- β-BaV2(P2O7)2, at 300 K: r²SCAN+U a-axis phonon thermal conductivity κ_ph 3.2 W/m-K, b-axis lattice thermal conductivity 3.1 W/m-K, κ_L,c 3.4 W/m-K
- YScSe3 in R3, at 300 K: r²SCAN+rVV10 phonon thermal conductivity 3.3 W/m-K, lattice thermal conductivity without isotope scattering 3.3 W/m-K, lattice thermal conductivity at a crystallite size of 100 nm 2.0 W/m-K, thermal diffusivity α (lattice only) 2.2 mm²/s, volumetric heat capacity at constant volume 1.48 MJ/(m³ K), heat-capacity-weighted anharmonic linewidth-to-frequency ratio in percent 1.5
- K2MnU3O11 in R-3c, at 300 K: r²SCAN+U phonon thermal conductivity 2.2 W/m-K, lattice thermal conductivity without isotope scattering 2.2 W/m-K, lattice thermal conductivity at a crystallite size of 100 nm 1.8 W/m-K, thermal diffusivity α (lattice only) 0.93 mm²/s, volumetric heat capacity at constant volume 2.33 MJ/(m³ K), heat-capacity-weighted anharmonic linewidth-to-frequency ratio in percent 3.2
- BaCu2O4 in I41/a, at 600 K: r2SCAN phonon thermal conductivity 3.8 W/m-K, lattice thermal conductivity without isotope scattering 3.8 W/m-K, lattice thermal conductivity at a crystallite size of 100 nm 3.0 W/m-K, thermal diffusivity α (lattice only) 1.3 mm²/s, volumetric heat capacity at constant volume 2.91 MJ/(m³ K), heat-capacity-weighted anharmonic linewidth-to-frequency ratio in percent 3.6